Computed values

PBEsol ΔSCF on r2SCAN+rVV10 geometries gives a surface Cu atom (bonded to 8 Cu, and to N of the adsorbate; 0.1 Å above the adsorbate-free surface's top heavy atom; one of 2 alike) beside the adsorbed product of the step NH3 → NH2* + H* (NH3 dissociates at a bond to H) on adsorbate-free Cu(100) (at a coverage of 0.99/nm²) (remark: the product may have lower forms) a Cu 2p3/2 core-level binding energy (CLBE, Fermi-level reference, aligned to one measured peak) of 932.41 eV and a Cu 2p3/2 chemical shift referenced to the substrate's own Cu 2p3/2 line of -0.40 eV.